DFT results

Task: estimate the rev-vdW-DF2//r2SCAN+rVV10 result for the removal of one surface atom as SiBr4(g) on initially bare Si(111), with adatoms and rest atoms (2×2), after adsorbing 11.7 Br per nm² (1.53 nm² cell) (remark: not checked against measurements; a rebuilt layer, which a real surface needn't reach; an upper bound; this coverage is unstable against its neighbours, or a lower structure was missed).
Answer: removal energy at the easiest site found, with any ligands taken from the surface 0.64 eV

Q: What does HSE06//r2SCAN+rVV10 give for the removal of one surface atom as H2O(g) on hexagonal La2O3(0001), originally bare, with an adsorbed HF density of 11.6 nm⁻² (1.20 nm² cell) (remark: not checked against measurements; a rebuilt layer, which a real surface needn't reach; an upper bound)?
A: The removal energy at the easiest site found, with any ligands taken from the surface is 0.80 eV.

Task: estimate the rev-vdW-DF2//r2SCAN+rVV10 result for the removal of one surface atom as IrF4(g) on F-covered Ir(100) at a coverage of 6.8 F atoms/nm², starting from the clean surface (1.18 nm² cell) (remark: not checked against measurements; an upper bound).
Answer: removal energy at the easiest site found, with any ligands taken from the surface 5.39 eV

Task: estimate the RPBE//r2SCAN+rVV10 result for the removal of one surface atom as ZrO2(g) on initially clean ZrN(100) after adsorption of 4.8 O atoms per nm² (0.84 nm² cell) (remark: not checked against measurements; a rebuilt layer, which a real surface needn't reach; an upper bound).
Answer: removal energy at the easiest site found, with any ligands taken from the surface 9.10 eV

Q: What does r2SCAN+rVV10 give for the removal of one surface atom as GaCl3(g) on GaN(10-10):OH,H (one OH per top Ga, one H per top N) with 4.1 OH nm⁻² → Cl (0.99 nm² cell) (remark: not checked against measurements; an upper bound)?
A: The removal energy at the easiest site found, with any ligands taken from the surface is 6.44 eV.

Task: estimate the rev-vdW-DF2//r2SCAN+rVV10 result for the removal of one surface atom as PdBr2(g) on initially bare Pd(111), after adsorbing 3.8 Br per nm² (0.79 nm² cell) (remark: not checked against measurements; an upper bound; its electronic state is in doubt; r2SCAN+rVV10's magnetism here may be an artefact).
Answer: removal energy at the easiest site found, with any ligands taken from the surface 5.67 eV

Q: What does RPBE//r2SCAN+rVV10 give for the removal of one surface atom as GaH3(g) on initially clean GaAs(110) after adsorption of 13.3 H atoms per nm² (1.35 nm² cell) (remark: not checked against measurements; a rebuilt layer, which a real surface needn't reach; an upper bound)?
A: The removal energy at the easiest site found, with any ligands taken from the surface is 1.51 eV.

Task: estimate the RPBE//r2SCAN+rVV10 result for the removal of one surface atom as H2O(g) on fluorinated monoclinic HfO2(001) with a bridging F density of 7.6 nm⁻², after HF adsorption at 1.9 nm⁻² (1.05 nm² cell) (remark: not checked against measurements; an upper bound; the starting surface has a lower form).
Answer: removal energy at the easiest site found, with any ligands taken from the surface 1.07 eV

Q: What does r2SCAN+rVV10 give for the removal of one surface atom as TiF4(g) on reconstructed fluorinated rutile TiO2(110) bearing terminal and bridging F, with 3.5 O/nm² each substituted by 2 F (1.15 nm² cell) (remark: not checked against measurements; a rebuilt layer, which a real surface needn't reach; an upper bound; sensitive to the slab's thickness)?
A: The removal energy at the easiest site found, with any ligands taken from the surface is 3.69 eV.

Q: What does r2SCAN+rVV10 give for the removal of one surface atom as GeCl(g) on dimer-reconstructed Ge(100)-(2×1) surface with each dimer atom capped by one Cl (1.28 nm² cell) (remark: not checked against measurements; an upper bound)?
A: The removal energy at the easiest site found, with any ligands taken from the surface is 4.75 eV.

Task: estimate the rev-vdW-DF2//r2SCAN+rVV10 result for the removal of one surface atom as NH3(g) on reconstructed, initially clean β-Si3N4(0001) surface with 5.3 adsorbed H atoms per nm² (1.50 nm² cell) (remark: not checked against measurements; a rebuilt layer, which a real surface needn't reach; an upper bound).
Answer: removal energy at the easiest site found, with any ligands taken from the surface 4.14 eV

Task: estimate the r2SCAN+rVV10 result for the removal of one surface atom as AlBr3(g) on hydroxylated α-Al2O3(1-102), with 4.1 terminal OH and 4.1 bridging OH per nm², after replacing 8.2 OH per nm² by Br (1.22 nm² cell) (remark: not checked against measurements; a rebuilt layer, which a real surface needn't reach; an upper bound; the starting surface has a lower form).
Answer: removal energy at the easiest site found, with any ligands taken from the surface 3.29 eV